Computed values

Crystal	Symmetry	Case	Functional	Remark	Result
AlN (aluminium nitride)	P63mc	ordered alloy with Y on 1 of 8 Al sites, wurtzite, charge-neutral Al7YN8 supercell, space group P3m1, (10-10)[-12-10] shear, other stress components relaxed	HSE06 on r2SCAN geometries	not checked against measurements; earlier instabilities weren't tested	ideal shear strength (estimated at the r2SCAN peak strain) 13.2 GPa
Ca–In pair (neutral atoms, isolated)	-	lowest-lying state found, unrestricted orbitals	scalar-relativistic r2SCAN	-	⟨S²⟩ at 0.6 Å 3.76; ⟨S²⟩ at 0.7 Å 3.76; ⟨S²⟩ at 0.8 Å 3.77; ⟨S²⟩ at 0.9 Å 3.77; ⟨S²⟩ at 1 Å 3.77; ⟨S²⟩ at 1.1 Å 3.77
amorphous In-Ga-Zn oxide (In:Ga:Zn = 2:3:1)	-	O atom (bonded to 2 In and 2 Zn; 3.77 Å from the defect) at an O vacancy holding two H (charge +2; as one H on metal and a hydroxyl; the missing O was bonded to 2 In, 1 Ga and 1 Zn; nearest metals Ga at 1.8 Å, In at 2.2 Å, Zn at 2.5 Å, In at 2.5 Å and In at 3.6 Å)	LAK on r2SCAN geometries	such values missed their lab check; a learned potential made the glass	NQCC C_Q for ¹⁷O -1.32 MHz
monoclinic β-Ga2O3 (C2/m) with 4.17% of the Ga atoms replaced by Ta (1.6×10²¹ cm⁻³)	-	neutral dopant in a periodic supercell, site coordinated by 6 O, undoped r2SCAN lattice parameters, without SOC	DFT (r2SCAN)	not checked against measurements	mean energy of the lowest majority-spin Ta d level in the conduction band (above the valence band edge) 3.47 eV; bottom of the lowest majority-spin Ta d level in the conduction band (above the valence band edge) 3.23 eV; top of the lowest majority-spin Ta d level in the conduction band (above the valence band edge) 3.55 eV; occupied fraction of the lowest Ta d-derived majority-spin level inside the conduction band 100 %; share on Ta of the lowest majority-spin Ta d level in the conduction band 74 %
tetragonal (P42/nmc) Hf0.5Zr0.5O2 with Al on 6.25% of the cation sites and compensating vacancies on 1.56% of the O sites	-	clamped to the polar phase's (001) plane at -3% biaxial strain, in its own lowest orientation, one quasi-random Hf15Zr15Al2O63 cell	DFT (LDA)	not checked against measurements	mean optical dielectric constant 5.26
Si (elemental silicon)	-	substitutional Y impurity (YSi), each chemical potential set to the energy per atom of the pure element	rev-vdW-DF2 with HSE06 band edges	not converged with the cell's size; not checked against measurements	defect formation energy at mid-gap 2.22 eV; favoured charge state with the Fermi energy at the middle of the band gap -1 e
pseudomorphic Co film on Pd(100)	-	-	r2SCAN+rVV10	this method missed its lab check on wetting; the slab's magnetism may be an artefact; the reference is hcp Co, though this method puts fcc lower	film growth energy per atom for ML 1 with unstrained bulk metal as the reference (negative sign = wetting) 0.29 eV; ΔE per atom for adding monolayer 2 from unstrained bulk metal 0.00 eV; ΔE per atom for adding monolayer 3 from unstrained bulk metal 0.05 eV; Δγ = (EML/sub − E_sub − N E_bulk)/A 0.61 J/m²
bare α-Al2O3(0001)	-	ordered monolayer of the amine C4H11N (R-NH2 → RNH2*, R = butyl), 2.56 molecules per nm², 1 per cell	rev-vdW-DF2	-	N_gauche in the tails 0 per cell; average number of bonds to the surface 1 per molecule; N–Al adsorption bond length (N of the molecule, Al of the surface) 1.98 Å
monoclinic β-Ga2O3 (C2/m) with 8.33% of the Ga atoms replaced by Hf (3.2×10²¹ cm⁻³)	-	neutral dopant in a periodic supercell, site coordinated by 6 O, undoped r2SCAN lattice parameters, without SOC	DFT (r2SCAN)	the same calculation in HSE06 missed its lab check	computed Δ(EC − EV) on doping for the host-like band edges 0.233 eV
bare W(110)	-	reaction SiH2I2 → SiH2I* + I* at a full inhibitor layer of butanethiol (bound by BuSH → C4H9* + S* + ½ H2; 2.7 per nm²), 1.48 nm² cell	rev-vdW-DF2//r2SCAN+rVV10	not checked against measurements; the inhibitors move aside, over an unknown barrier; the top may be a constrained point on the way into the layer	ETS − E(separated reactants) 0.43 eV
OH-terminated amorphous Ta2O5 (4.7 OH nm⁻²)	-	reaction O-H* + HfCl4 → O-HfCl3* + HCl at a full inhibitor layer of acetylacetone (enol) (bound by Hacac + OH* → C5H7O2* + H2O; 3.1 per nm²), less one molecule per cell,, in-plane cell area 1.27 nm², pressure of the gas 10 Pa	transition-state theory on rev-vdW-DF2//r2SCAN+rVV10	not checked against measurements; from a constrained structure, not a true saddle; one patch of a glass that a learned potential made; the slab has a lower form; with estimated vibrations	Arrhenius parameter Ea for the rate constant from the adsorbed state at 250 °C 0.71 eV; log10(k/s⁻¹) from the adsorbed state at 250 °C 6.2; lg(k_rev/s⁻¹), T = 250 °C 11.6; log10 of the fraction of impinging molecules that react at 250 °C 0.0
[Zn(C2H2O2S)(H2O)4] in aqueous solution	-	octahedral, singlet, ligand bound by 1 carboxyl O and 1 thiol S; ligand, in any protonation state: thioglycolate	B3LYP-D4/C-PCM with no outer waters	-	highest harmonic vibrational frequency 3829 cm^-1
polar orthorhombic (Pca21) ZrO2 with Y on 3.12% of the cation sites and Nb on 3.12% of the cation sites	-	stress-free, one quasi-random Zr30YNbO64 cell, uniform polarization reversal with the polar and spacer layers swapping roles	DFT (LDA)	not checked against measurements	total energy change on polarization reversal with the dopant configuration frozen 0.0 meV per formula unit; Ps = ΔP/2 along the c axis 56.2 μC/cm²
process HCl + GaCl2(SbH2)(H2O) → GaCl3(H2O) + SbH3 in the aqueous phase	-	undissociated species, c = 1 mol/L, pure H2O as implicit solvent only	ωB97M-V/SMD//B3LYP-D4	checked against only a few measurements	ΔG_rxn at 25 °C -48.9 kJ/mol; electronic energy change of the reaction -42.6 kJ/mol
CH3C(O)NC adsorbed on Co(0001)	-	-	rev-vdW-DF2	-	smallest bond length between C of the adsorbate and Co of the surface 1.90 Å; smallest bond length between O of the adsorbate and Co of the surface 1.94 Å; longest C-N bond length in the adsorbate 1.34 Å; adsorbate C–C bond length 1.50 Å; longest C-H bond length in the adsorbate 1.10 Å; intramolecular C–O bond length of the adsorbed species 1.28 Å
W(NtBu)2(NMe2)2 adsorbed on 4H-SiC(0001), with one OH on each top Si atom	-	intact molecule, surface coverage 0.56 nm^-2	r2SCAN+rVV10	not checked against measurements; an idealized termination	adsorbate binding energy Eb (more negative = stronger binding) -0.82 eV
InAs (indium monoarsenide)	-	H in an interstitial position (H_i), +1 charge state, 1 × 10²⁰ defects per cm³, excluding phonon scattering by free carriers	r2SCAN + T-matrix and Boltzmann transport	this method missed its lab check on dopants that give free carriers; the defect's scattering is probably a little low; the host's gap nearly or wholly closes in this functional; rough, as an atom is too loosely held to be harmonic	lattice thermal conductivity κL at 300 K for a boundary mean free path of 20 nm 2.70 W/m·K; lattice thermal conductivity κL at 300 K for a boundary mean free path of 100 nm 5.03 W/m·K; lattice thermal conductivity κL at 300 K for a boundary mean free path of 1000 nm 8.35 W/m·K
a free-standing (100) film of 8 cation layers cut from tetragonal (P42/nmc) HfO2	-	indexed on a 3.6 × 3.6 × 5.2 Å cell, with 1 × (O replaced by 2 F) on each face per 37 Å² cell	one-shot HSE06 on r2SCAN+rVV10 orbitals and geometries	not checked against measurements	polymorph energy of the bulk from which the slab was cut, measured from the monoclinic (P21/c) bulk 155.5 meV per cation
2×1-reconstructed Si0.5Ge0.5(100) surface, one H per dimer atom	-	etch step (*Ge)2GeF2 + HF(g) + H2O(g) → (*Ge)GeF3 + *GeH + H2O(g) (HF breaking the Ge-Ge back bond, with H2O as the proton's relay; once the site has reacted with 1 HF), simulation cell with a 1.22 nm² cross-section parallel to the surface	r2SCAN+rVV10	one random arrangement of the alloy	ZPE(TS) − ZPE(adsorbed state) -0.10 eV; ZPE correction to the transition-state energy (vs. separated reactants) 0.08 eV; zero-point correction to the co-adsorption energy of both molecules before reaction 0.18 eV; change in zero-point energy from the separated reactants to the separated products 0.01 eV
aqueous reaction H3PO4 + Nb(O)(OH)2(NHNb(O)(OH)2) → P(O)(OH)2(ONb(O)(OH)2) + Nb(O)(OH)2(NH2)	-	undissociated species, c = 1 mol/L, pure H2O as implicit solvent only	PBE0-D3(BJ)/SMD//B3LYP-D4	checked against only a few measurements	ΔG_rxn at 25 °C -64.5 kJ/mol
the gas-phase dissociative ionization e⁻ + W(CO)2(NO) → W(CO)(NO)⁺ + CO + 2 e⁻	-	-	ωB97M-V//ωB97X-D3(BJ)	not checked against measurements; a ground state's spin is unsure; spin-contaminated	thermochemical threshold at 0 K 9.03 eV
an antiparallel bilayer of HfS2 in AbC AcB stacking	-	under a vertical pressure of 8 GPa, sites lettered from the bottom, anions in capitals	r2SCAN+rVV10	not checked against measurements	vertical distance between the nearest atomic planes of adjacent layers 2.544 Å; electrostatic potential step Δφ across the slab (vacuum above minus below) -1.9 mV; rigid-layer shear mode frequency 28.3 cm^-1; rigid-layer LBM frequency 65.0 cm^-1; ΔV (electrostatic potential averaged over atomic sites, top layer − bottom layer) -12.2 mV; electron transfer from the bottom layer to the top layer 0.08 ×10¹² cm⁻²
adsorbate-free (111) surface of CoSi2 with Si/Co/Si as its top three atomic layers	-	C atom (bonded to 3 H and Pt; 5.5 Å above the adsorbate-free surface's top heavy atom; one of 2 alike) of intact adsorbed Pt(MeCp)Me3, θ = 0.91 nm⁻²	RPBE ΔSCF on r2SCAN+rVV10 geometries	not checked against measurements; a charge-transfer final state, so the main line may lie higher	ΔEB(C 1s) relative to C bound to 3 H and Pt in Pt(MeCp)Me3 vapor, vacuum-referenced by adding the adsorbate-free surface's work function 0.15 eV
aqueous cleavage of the Si-O bond of Si(OSiH3)2(SiH3)-OSiH3 (a cluster model of silicon's native oxide) by water (helped by H3PO4)	-	3 extra explicit H2O, [etchant] = 1 M, direct route, no adduct	LC-ωPBE-D3(BJ)/SMD//B3LYP-D4	this method missed its lab check; the change with temperature is unreliable	decadic logarithm of the Eyring–Polanyi rate per bond in s⁻¹ at 80 °C with etchant at 1 mol dm⁻³ -2.4; decadic logarithm of the Eyring–Polanyi rate per bond in s⁻¹ at 160 °C with etchant at 1 mol dm⁻³ -1.7